Computed values

compound	case	functional	d$_{min}$(Si-Cu) [Å]	closest Si-Si approach [Å]	Q$_{Bader}$ of solute Si [e]	dilation normal to the GB plane relative to the clean GB [Å]
Si-decorated Σ19 (331)[1-10] symmetric tilt GB in face-centred cubic Cu	replacing Cu, 3.59 solute atoms per nm²	r²SCAN	2.38	2.53	0.13	0.02